Formula & Space group & Functional & Result \\
\hline
scheelite VLuO$_{4}$ & - & r2SCAN & elastic modulus c$_{11}$ 282 GPa; elastic modulus c$_{12}$ 135 GPa; elastic modulus c$_{13}$ 108 GPa; elastic modulus c$_{33}$ 236 GPa; elastic modulus c$_{44}$ 61.9 GPa; elastic modulus c$_{66}$ 74.8 GPa \\
Hf$_{2}$ON$_{2}$ & P1 & r2SCAN+SOC & SOC-induced valence-band spin splitting 15 meV; CB spin splitting 0.00 meV; linear spin-splitting coefficient of the conduction band 0.07 eV Å \\